Ni3Sn-type LaAl3 (P63/mmc) / anisotropic Eliashberg theory in r2SCAN / superconducting temperature by anisotropic Eliashberg theory in r2SCAN, with any correction for spin-orbit coupling: 0.0 K
monoclinic Sc5S2 (#15) / anisotropic Eliashberg theory in r2SCAN / superconducting temperature by anisotropic Eliashberg theory in r2SCAN, with any correction for spin-orbit coupling: 1.7 K